{"formula": "EuAu2Ge2", "sg": "I4/mmm", "xc": "HISS", "magnetic moment [μB/atom]": 1.40}
{"formula": "CuNiCoTi", "sg": "P4mm", "case": "(110) slab, slab thickness = 8.4 Å", "xc": "mBEEF", "magnetic moment [μB/atom]": 0.18}
{"formula": "Ce2SeF4", "sg": "R-3m", "case": "(10-11) surface, 7.0 Å film", "xc": "DFT-PBEsol", "magnetic moment [μB/atom]": 0.29}
{"formula": "PdCr2Te6", "sg": "P-31m", "xc": "DFT (LDA)", "magnetic moment [μB/atom]": 0.56}
{"formula": "Pt2NiAg", "sg": "R-3m", "xc": "HISS", "magnetic moment [μB/atom]": 0.45}
{"formula": "PbS2", "case": "film with its surfaces parallel to the (010) planes, ~10 Å thick, outermost Pb replaced by Mn", "xc": "DFT (LDA)", "magnetic moment [μB/atom]": 1.06}
{"formula": "CrLiCs2Br6", "sg": "P-3m1", "case": "(11-20) slab, slab thickness = 11.2 Å", "xc": "DFT-PBEsol", "magnetic moment [μB/atom]": 0.30}
{"formula": "AlMn5", "sg": "Cmmm", "xc": "PBEsol+SOC", "magnetic moment [μB/atom]": 0.56}